Calculated properties

According to r2SCAN meta-GGA, FePt9Ga2 (P4/mmm) has an elastic stiffness constant C11 of 331 GPa, an elastic stiffness constant C12 of 201 GPa, an elastic stiffness constant C13 of 199 GPa, an elastic stiffness constant C33 of 330 GPa, an elastic stiffness constant C44 of 98.7 GPa and an elastic stiffness constant C66 of 106 GPa.
According to r²SCAN shifted to the HSE06 gap, ZnAgPS4 (Pna21, #33) has an optical absorption edge at 1 μm⁻¹ (direct transitions only) of 3.75 eV, a computed absorption edge offset above E_g of 0.35 eV, an optical absorption edge at 10 μm⁻¹ (direct transitions only) of 4.00 eV, a direct optical absorption coefficient α at λ = 589 nm of 0.00 per μm and a maximum theoretical PV efficiency for a 0.5-micrometer-thick absorber (direct absorption only) of 0.5 %.
According to r2SCAN meta-GGA, Nb3Ti (P4/mmm, #123) has a density of states at the Fermi level of 1.47 per eV per atom.
According to r2SCAN meta-GGA, Ir3Ni (Cmmm, #65) has a Bader volume averaged over Ni sites of 9.8 Å3 and a Bader volume averaged over Ir sites of 14.9 Å3.